Computed values

## T2-MgAl2C2 (space group P-3m1)
r²SCAN results
remark: without LO-TO splitting
highest zone-center phonon frequency: 664 cm⁻¹

## Rh₃PtAl₄ (space group Pmmm, #47), P = 6 GPa
r²SCAN results
volume: 13.2 Å³ per atom

## Hf₂CuAs₄ (space group P-4m2, #115)
MACE-MPA-0 (machine-learned potential) results
formation energy: -0.61 eV per atom

## Ca₂Rh₃Zn (space group R-3m, #166)
r²SCAN+D3(BJ) results
formation energy: -0.51 eV per atom

## Ta₂VCo₂Cu (space group C2/m, #12)
r²SCAN results
formation energy: -0.06 eV per atom

## TlAlPAs (space group P3m1)
PBEsol results
remark: without LO-TO splitting
highest zone-center phonon frequency: 415 cm⁻¹

## ZnInGaSe2STe (space group P1)
PBEsol results
longitudinal speed of sound in a polycrystal: 3.526 km/s
transverse speed of sound in a polycrystal: 1.990 km/s
elastic Debye temperature: 222.3 K

## TaNiCuAl (space group F-43m)
PBEsol results
remark: without LO-TO splitting
highest zone-center phonon frequency: 290 cm⁻¹

## ScCu3In2O6 (space group P-3m1)
PBEsol results
bulk modulus: 139 GPa

## TaZnGaMg (space group I-4m2, #119)
PBEsol results
density of states within about 0.2 eV of the Fermi level: 0.773 states/eV per atom
mean Fermi velocity: 3.330 10⁵ m/s
shear modulus (Hill average): 53.78 GPa
Young's modulus (Hill average): 139.0 GPa
elastic constant C11: 169.6 GPa
elastic constant C12: 63.06 GPa

## ZrNbCN (space group P4/mmm, #123)
BEEF-vdW results
remark: without LO-TO splitting
highest zone-center phonon frequency: 567 cm⁻¹

## MgSiPAs (space group I2₁2₁2₁, #24)
PBEsol results
remark: without LO-TO splitting
highest zone-center phonon frequency: 464 cm⁻¹

## ScSe₂ (space group C2/m, #12)
PBEsol results
lattice constant a: 6.417 Å
lattice constant b: 12.67 Å
lattice constant c: 3.686 Å
density: 5.474 g/cm³
mean distance to the nearest neighbour: 2.641 Å
mean distance from Se to its 4 nearest neighbours: 2.734 Å

## CuSn₄ (space group Ccce, #68), uniaxial strain ∥ [010]: +1%
PBEsol results
lattice constant a: 6.280 Å
lattice constant b: 11.94 Å
lattice constant c: 6.268 Å
density: 7.612 g/cm³
mean distance to the nearest neighbour: 2.759 Å
shortest distance from Cu to its first shell of neighbours: 2.759 Å

## YCoC₂ (space group Amm2, #38)
PBEsol results
resistivity at 300 K: 46.8 μΩ cm

## LiRhPdZn (space group F-43m, #216)
PBEsol results
volume: 12.9 Å³ per atom